PBEsol predicts that the Zn_Fe defect in tetragonal FeLaSi (P4/nmm) (1 in 8) has a density of states within about 0.4 eV of the Fermi level of 0.781 states/eV per atom.
PBE+rVV10L gives the Sc_Nb defect (3-fold site) in trigonal Al2Nb3Ti3C4 (P-3m1) (11.1% Sc) a density of states within about 0.4 eV of the Fermi level of 0.352 states/eV per atom.